First-principles data

At the the study of a defect (r2SCAN+rVV10, against HSE06's band edges) level, a P-site vacancy (V_{P}) in K3P (potassium phosphide) (space group P6_3/mmc, #194) shows an energy of formation of the defect with the Fermi energy at the gap centre, in the growth limit that favours it of 0.43 eV.
According to DFT-r2SCAN, EuPdAs (europium palladium arsenide) (space group P6_3/mmc, #194) has a formation energy per atom of -1.16 eV atom⁻¹.
At the HSEsol level, Cu2SiSe3 (space group Cmc2_1, #36) shows a formation energy per atom of -0.43 eV atom⁻¹.
At the r2SCAN+D4 level, P4S5I2 (space group P1, #1) shows a mass density of 2.67 g/cm^3.
According to HSEsol, pyrite-type PtP2 has a formation energy per atom of -0.90 eV atom⁻¹.
According to DFT-HSE06, NaPbF3 (sodium lead fluoride) (space group R3c, #161) has a calculated E_g^dir of 5.76 eV.
According to r2SCANh, Ba2CaGe2O7 (space group P-42_1m, #113) has a cell volume per atom of 17.6 Å³/atom.
At the DFT-r2SCAN level, Zr2SnN (space group P63/mmc) shows a formation energy per atom of -1.22 eV atom⁻¹.
At the r2SCAN+U level, FeAsO4 (space group C222_1, #20) shows a mass density of 3.35 g/cm^3 and a formation energy ΔE_cp relative to the most competing phases of 40 meV per atom. Experimentally, FeAsO4 (monoclinic, P21/c) has a density of 4.32 g/cm³ (single crystal, specific gravity).
At the DFT-r2SCAN level, the Rb-Au compound RbAu5 (space group P6/mmm, #191) shows a formation energy per atom of -0.21 eV atom⁻¹.
At the r2SCAN+rVV10 level, Rb3Bi2Br9 (rubidium bismuth bromide) (space group P1, #1) shows a cell volume per atom of 35.9 Å³/atom.
According to DFT-PBE, the Y-Pd-Pb compound Y5Pd2Pb (space group I4/mcm, #140) has a cell volume per atom of 26.5 Å³/atom.
According to r2SCAN+U, CoVMoO7 (cobalt vanadium molybdenum oxide) (space group P-1, #2) has a mass density of 4.03 g/cm^3 and a formation energy ΔE_cp relative to the most competing phases of 36 meV per atom.
According to an optimally tuned hybrid (PBE-based), ordered Na0.5Li0.5F (space group Fd-3m, #227) has an offset of the lowest direct gap above the band gap, calculated with the optimally tuned hybrid of 0.00 eV, an optimally tuned short-range exact-exchange fraction of 47.9 % and a spread Ω of the Wannier function used in the optimal tuning of 0.58 Å².
At the DFT-HSE06 level, Ba2CuHgO4 (barium copper mercury oxide) (space group P4/mmm, #123) shows a formation energy per atom of -1.68 eV atom⁻¹.
According to r2SCAN+rVV10, MnSnI4 (space group C2/m) has a mass density of 5.05 g/cm^3, a formation energy ΔE_cp relative to the most competing phases of 16 meV per atom and a cohesive energy per atom of 2.77 eV atom⁻¹.